HSE06 on r²SCAN geometries run on InGaZnO₄ (R3m) containing 1.4×10²¹ cm⁻³ of Ce_Ga defects (11.1% of Ga sites), ordered uncharged dopants in a crystal with separate gallium and zinc layers, r2SCAN-optimized lattice of the undoped material, spin-orbit effects ignored (remark: not checked against measurements) finished: total moment μ_tot per dopant = 1 μB, site-projected magnetic moment of Ce = 0.79 μB, magnetic moment on the neighbours of Ce = -0.04 μB
PBE0-D3(BJ)/SMD//B3LYP-D4 run on Zn-O bond-breaking reaction between HF and Zn(OH)(H₂O)₂-OSn(OH)₃ in water (model cluster for oxides of In, Ga, Zn or Sn, including IGZO and ITO), 1 M etchant, 3 more waters treated explicitly, bond from the metal to the incoming group forms first (remark: this method missed its lab check; the metal has fewer neighbors than in many solids, so may react far more easily than its film; the metal may hold too few waters; ωB97M-V's barriers on metals are below measured ones; forms with a further bridge, which can be much lower, were left out) finished: Gibbs free energy barrier at 25 °C (largest rise from the reactants or any preceding minimum) = 41.4 kJ/mol, log10 k (Eyring, per bond, k in s⁻¹, 25 °C, 1 M etchant) = 5.5
r²SCAN+rVV10 run on (0001) surface of GaN, three quarters of its topmost gallium atoms capped by OH and the remainder by H₂O, following adsorption of 7.6 HF per square nanometer, reaction HF(g) → HF(surface, split or whole), periodic surface cell, 1.05 nm² in area (remark: not checked against measurements; a rebuilt layer, which a real surface needn't reach; the polar slab has an unscreened field; the starting surface has a lower form) finished: average reaction energy from zero to this coverage = -1.09 eV, mean reaction energy between 5.7 nm⁻² and this coverage = -1.09 eV
ωB97M(2)//PBE0-D3(BJ) run on gas-phase reaction V(NEtMe)4 → V(NEtMe)3 + NEtMe (remark: not checked against measurements) finished: bond dissociation energy at 298 K (as an enthalpy) = 306.8 kJ/mol